| Formula | Space group | System | Method | Isotropic ¹³C hyperfine coupling a [MHz] | Axial ¹³C hyperfine coupling b (A∥ = a + 2b) [MHz] | Net spin on the atom (in its Voronoi cell) [electrons] |
|---|---|---|---|---|---|---|
| C | Fd-3m | Hg on C's site, charge 0, spin 1, about C2v symmetry, nucleus: C with 4 C at 1.50 to 1.57 Å, 1.5 Å from the atom with the most spin, mean of 2 alike | PBEsol on HSE06 geometries | -4.90 | 0.90 | 0.016 |